Compound & Case & Method & Remark & Result \\
\hline
a-La$_2$Hf$_2$O$_7$ & N interstitial (N$_{i}$) & HSE06 & this method failed its lab check; a learned potential made the glass & standard deviation over sites of the 0/-3 transition level above the valence band edge 0.24 eV \\
a-Al$_2$O$_3$ & Co interstitial (Co$_{i}$) & HSE06 & this method failed its lab check; a learned potential made the glass; often metastable & standard deviation over sites of the +3/+2 transition level above the valence band edge 0.31 eV \\
a-La$_2$O$_3$ & Al interstitial (Al$_{i}$) & HSE06 & this method failed its lab check; a learned potential made the glass & standard deviation over sites of the +3/+1 transition level above the valence band edge 0.24 eV \\
a-InGaZnO$_4$ & C interstitial (C$_{i}$) & HSE06 & this method failed its lab check; a learned potential made the glass; often metastable & standard deviation over sites of the +2/0 transition level above the valence band edge 0.35 eV \\
a-SiO$_2$ & Eu-for-Si substitution (Eu$_{Si}$) & HSE06 & this method failed its lab check; a learned potential made the glass; HSE06 spreads holes too much in silica & standard deviation over sites of the 0/-1 transition level above the valence band edge 0.21 eV; standard deviation over sites of the -1/-2 transition level above the valence band edge 0.38 eV \\
a-TiO$_2$ & Cl-for-O substitution (Cl$_{O}$) & HSE06 & this method failed its lab check; a learned potential made the glass & standard deviation over sites of the +1/0 transition level above the valence band edge 0.25 eV; standard deviation over sites of the 0/-1 transition level above the valence band edge 0.16 eV \\
a-HfO$_2$ & Ge-for-Hf substitution (Ge$_{Hf}$) & HSE06 & this method failed its lab check; a learned potential made the glass & standard deviation over sites of the +1/0 transition level above the valence band edge 0.17 eV; standard deviation over sites of the 0/-1 transition level above the valence band edge 0.29 eV; standard deviation over sites of the -1/-2 transition level above the valence band edge 0.39 eV; standard deviation over sites of the 0/-2 transition level above the valence band edge 0.25 eV \\
a-Ta$_2$O$_5$ & Hf-for-Ta substitution (Hf$_{Ta}$) & HSE06 & this method failed its lab check; a learned potential made the glass & standard deviation over sites of the 0/-1 transition level above the valence band edge 0.21 eV \\
amorphous SrTiO3 & Ga on Ti's site & HSE06 & this method failed its lab check; a learned potential made the glass & standard deviation over sites of the 0/-1 transition level above the valence band edge 0.26 eV \\
a-In$_2$O$_3$ & Ag-for-In substitution (Ag$_{In}$) & HSE06 & this method failed its lab check; a learned potential made the glass; often metastable & standard deviation over sites of the -1/-2 transition level above the valence band edge 0.31 eV \\
a-HfSiO$_4$ & S-for-Hf substitution (S$_{Hf}$) & HSE06 & this method failed its lab check; a learned potential made the glass & standard deviation over sites of the +2/+1 transition level above the valence band edge 1.42 eV; standard deviation over sites of the +1/0 transition level above the valence band edge 0.23 eV; standard deviation over sites of the 0/-1 transition level above the valence band edge 0.45 eV; standard deviation over sites of the +2/0 transition level above the valence band edge 0.75 eV \\
amorphous La2Si2O7 & Al on Si's site & HSE06 & this method failed its lab check; a learned potential made the glass; the carrier often lies away from the defect & standard deviation over sites of the 0/-1 transition level above the valence band edge 0.17 eV \\
amorphous Si2N2O & H on N's site & HSE06 & this method failed its lab check in oxides; a learned potential made the glass & standard deviation over sites of the +2/+1 transition level above the valence band edge 0.57 eV; standard deviation over sites of the +1/0 transition level above the valence band edge 0.90 eV; standard deviation over sites of the 0/-1 transition level above the valence band edge 0.62 eV; standard deviation over sites of the +2/0 transition level above the valence band edge 0.64 eV \\
a-Nb$_2$O$_5$ & Hf-for-Nb substitution (Hf$_{Nb}$) & HSE06 & this method failed its lab check; a learned potential made the glass; the carrier often lies away from the defect & standard deviation over sites of the -1/-2 transition level above the valence band edge 0.11 eV \\
a-Hf$_2$Si$_2$N$_2$O$_5$ & O antisite on the N site (O$_{N}$) & HSE06 & this method failed its lab check in oxides; a learned potential made the glass & standard deviation over sites of the +1/-1 transition level above the valence band edge 0.22 eV \\
amorphous Zr2Al2O7 & Al vacancy & HSE06 & this method failed its lab check; a learned potential made the glass & standard deviation over sites of the -1/-2 transition level above the valence band edge 0.44 eV; standard deviation over sites of the -2/-3 transition level above the valence band edge 0.35 eV; standard deviation over sites of the -1/-3 transition level above the valence band edge 0.34 eV \\